Computed values

Within PBEsol, Cd substituting for Ga in Li2GaAlO4 (C2/m) (1 in 4) is found to have a net magnetic moment of the simulation cell (spin only) of 1 μB and a maximum site-projected spin moment of 0.129 μB.